Simulation summary

hydrogenated amorphous silicon carbide (SiC:H) with 42% H (modelled as Si40C44H60), reaction Si-Si + CH3OH → Si-OCH3 + H-Si of one molecule with one Si-Si bond, at one 2.39 Å bond picked for a low transition state, with the attacked Si bonded to 2 C and 2 Si, and the leaving Si to 1 H, 2 C and 1 Si at angles of 98°, 116° and 116° to the bond, at the transition state by r2SCAN+rVV10 (remark: the glass is a bond-switching model) → imaginary frequency (rest of the glass fixed) 589 cm-1, interatomic distance between the attacked and leaving silicon atoms 2.95 angstrom, interatomic distance from the attacked Si center to the O of the reacting molecule 1.92 angstrom, interatomic distance between the reacting molecule's O and the migrating H 1.10 angstrom, distance between the leaving Si and the transferred H 1.94 angstrom